HSE06, with r2SCAN's spin-orbit correction predicts that ScVTe2O8 (P2_1/c) has a calculated band gap energy Eg of the photodiode material of 3.99 eV.

r2SCAN, from the optical spectrum predicts that Hf2CuAl3 (R-3m) has a free-carrier plasma frequency ωp of 3.77 eV.

r2SCAN gives NaCaNdF6 (10-10) (P3) (remark: may be polar) a surface energy γ of 0.8 J/m^2.

r2SCAN predicts that Cu5GeP (P4/mmm) has a formation enthalpy of 0.0 eV atom⁻¹.

r2SCAN gives Sc2Cu3Si (P6_3/mmc) a ρ of 5.81 g/cm3, a signed distance to the hull of all other phases (positive above) of 8 meV per atom, an atomisation energy per atom of 4.53 eV atom⁻¹ and a N(EF) of 0.51 per eV per atom.

r2SCAN predicts that InV2Cl6 (P-31m) has a ρ of 3.02 g/cm3, a signed distance to the hull of all other phases (positive above) of 41 meV per atom and an atomisation energy per atom of 3.70 eV atom⁻¹.

r2SCAN gives Ra5Ta4O15 (P-3m1) a formation enthalpy of -3.2 eV atom⁻¹.

r2SCAN gives Mg3N2 (magnesium nitride) (Ia-3) a r2SCAN electronic dielectric constant of 4.87.

the Bethe-Salpeter equation for an X-ray absorption spectrum (on r2SCAN's bands) predicts that SrBiS2F (P4/nmm) has a BSE absorption cross-section at the first F K-edge peak of 0.49 Mb.

r2SCAN predicts that Ti4Zn3Al (Pmmm) has a √⟨v_F²⟩ of 4.67 10⁵ m/s, a plasma frequency ωp along a of 3.00 eV, a Drude plasma frequency for E ∥ b of 4.68 eV and a c-axis plasma energy ħω_p of 4.35 eV.

r2SCAN+U predicts that monoclinic Gd2MoO6 has an incompressibility of 120 GPa.

PBEsol+U predicts that TiV15O24 (P1) (remark: without LO-TO splitting) has a maximum zone-center phonon frequency (no LO-TO splitting) of 651 cm^-1.

HSE06 (with r2SCAN's spin-orbit coupling added) predicts that SnAs4O12 (Pbcn) (gap: HSE06, wavelength: 589, thickness: 500) has a bandgap calculated with spin–orbit coupling (SOC) of 4.33 eV and a calculated lowest direct gap minus fundamental gap (SOC included) of 0.00 eV.

r2SCAN+rVV10, with independent particles predicts that La3BiTe2 (Cmmm) has an extinction coefficient k of the film at 193 nm of 2.00 and a film RI at 193 nm of 1.72.

PBEsol, with HSE06's band energies predicts that FeSi-type ruthenium monosilicide has an electron valley factor of 19.7.

r2SCAN, from the optical spectrum gives Li2AgAl2 (R-3m) a free-carrier plasma frequency ωp of 6.42 eV.

r2SCAN gives ScTcAl (Imma) a net spin moment of 0.0 μB/atom.

r2SCAN+rVV10 gives orthorhombic tin monosulfide (Pnma) a net spin moment of 0.0 μB/atom.

r2SCAN predicts that thiospinel CuIr2S4 (Fd-3m) has an incompressibility of 125 GPa.

DD-RSH-CAM with spin-orbit coupling predicts that AgAlTeS (Cc) has a calculated DD-RSH-CAM minimum direct gap minus fundamental gap of 0.00 eV.

r2SCAN predicts that Mg(OH)F (magnesium hydroxyfluoride) (Pnma) has a lattice thermal conductivity along the most conductive direction at room temperature (BTE, r2SCAN) of 14.85 W/(m·K).

r2SCAN predicts that Nb2Ni3Ga (P6_3/mmc) has a net spin moment of 0.4 μB/atom.

Meep, on r2SCAN with the gap of HSE06 gives RbBiZnTe3 (Cmcm) an efficiency of one zone of a flat lens at a wavelength of 532 nm of 10.1 %.

r2SCAN+rVV10 gives Y3Si2 (P4/mbm) a formation enthalpy of -0.8 eV atom⁻¹.